First-principles data

We ran r²SCAN on HSE06 geometries on N on Ga's site in wurtzite GaN (space group P63mc) (charge +1, spin 1/2, about C3v symmetry, nucleus: Ga with 4 N at 1.95 to 1.97 Å, 5.57 Å from the atom with the most spin) (remark: the isotropic part lacks core polarization; in a test radical the isotropic part was over 25% off the all-electron value) and found that its isotropic hyperfine parameter a(⁶⁹Ga) is -4.13 MHz and its axial hyperfine coupling constant b of ⁶⁹Ga (with A∥ = a + 2b) is 0.21 MHz.